According to DFT (PBEsol), Ge2 Pb1 (Cm, #8) has a mean density of states in a window of roughly ±0.4 eV centred on E_F of 0.137 states/eV per atom.
At the GLLB-SC level, As2 S3 (C2/m, #12) (in the unit cell of As₂Se₃) shows a calculated minimum direct band gap of 1.361 eV. In the lab, unstrained As2 S3 (phase not stated) shows a smallest direct gap of 2.9 eV (single crystal, 10 K, strong direct-transition edge, optical absorption).
At the vdW-DF-cx level, Ag2 Al3 Au1 Zr3 (P6̄2m, #189) shows a mean density of states in a window of roughly ±0.2 eV centred on E_F of 0.658 states/eV per atom.
According to DFT (r2SCAN), Bi1 Lu1 O6 Ra2 (C2/m, #12) (in the unit cell of Ra₂LaBiO₆) has a lowest Γ-point phonon frequency excluding acoustic modes (imaginary reported as negative) of 62.14 1/cm.
At the DFT (LDA) level, Pb4HgS5 (I4) (remark: doubtful) shows a calculated minimum direct band gap of 0.774 eV.
According to DFT (r2SCAN), KAgZnSeS (P-1) (on the lattice of KAgCdSeS) has a one-third of the trace of the high-frequency dielectric tensor of 4.481 and a mean long-wavelength refractive index of 2.117.
According to BEEF-vdW, YAuSSe (Cmm2) has a V/N of 23.4 Å³ per atom.
According to DFT (r2SCAN), Al2 N4 Sc1 Y1 (P2/m, #10) (in the unit cell of ScInAl₂N₄) has a calculated energy gap of 0.90 eV.
According to PET-OMAD-S (machine-learned potential), ordered Hf₀.₅Zr₀.₅RuSb (P4̄m2, #115) has a lowest Γ-point phonon frequency excluding acoustic modes (imaginary reported as negative) of 73.37 1/cm.
At the TASK level, As1 Na1 Zn1 (P6̄m2, #187) shows a calculated minimum direct band gap of 1.564 eV.
According to HISS, rutile GeO₂ (remark: doubtful: it includes the strain energy of another functional's geometry) has an energy difference ΔE with respect to the Pa3̄ phase of -261.8 meV/atom.
According to vdW-DF-cx, KAgH2 (C2/m) has a lowest Γ-point phonon frequency excluding acoustic modes (imaginary reported as negative) of 28.30 1/cm.